DFT results

| formula | system | method | remark | result |
|---|---|---|---|---|
| otherwise H-covered Ge(001)-2×1 | reaction GeH2* → Ge* + H2(g) (elimination from an adsorbed fragment; the group's H leaves with one of its own H atoms) bridging neighbouring atoms of two dimers in one row (Ge and Ge), 2.56 nm² cell | r²SCAN+rVV10 | - | ΔZPE‡ -0.12 eV; zero-point vibrational energy (ZPVE) correction to the reaction energy for forming the separated products -0.12 eV |
| α-cristobalite SiO2(101) surface with 4.9 single silanol groups/nm² | reaction O-Ge(OMe)3* + Se(SiMe3)2 → O-Ge(OMe)2(Se(SiMe3))* + SiMe3(OMe) (ligand swap with a co-reactant; following O-H* + Ge(OMe)4 → O-Ge(OMe)3* + MeOH; the grafted Ge is bonded to one O of the surface), calculated in a cell of 1.63 square nanometers | r²SCAN+rVV10 | - | ΔE_ZPE for the forward barrier from the adsorbed state -0.01 eV; ZPE contribution to the barrier height measured from the separated reactants -0.02 eV; zero-point correction to the adsorption energy of the unreacted molecule -0.01 eV; change in zero-point energy from isolated reactants to isolated products 0.01 eV |
| Si(100)-(2×1) with a monolayer of hydrogen (one H on every dimerized Si) | reaction Si-H* + SiH2(NEt2)2 → Si-NEt2* + SiH3(NEt2) (ligand's swap with surface hydrogen), calculated in a cell of 1.18 square nanometers | r²SCAN+rVV10 | crowded by its periodic images | ΔE_ZPE for the forward barrier from the adsorbed state 0.00 eV; ZPE contribution to the barrier height measured from the separated reactants 0.00 eV |